{"compound": "V_O defect in amorphous In-W oxide, In/W = 14/1", "system": "18 sampled sites that can trap electrons, Fermi level at the conduction band minimum", "method": "HSE", "remark": "a learned potential made the glass; not checked against measurements; single trapped electrons weren't searched, and may be lower in hybrids", "fraction of sites with stable charge state +2 [%]": 83, "fraction of sites with stable charge state 0 [%]": 17}
{"compound": "V_O defect in amorphous In-Y oxide, In/Y = 5/1", "system": "11 sampled sites that can trap electrons, Fermi level at the conduction band minimum", "method": "DD-PBE0", "remark": "a learned potential made the glass; not checked against measurements", "fraction of sites with stable charge state +2 [%]": 55, "fraction of sites with stable charge state 0 [%]": 45}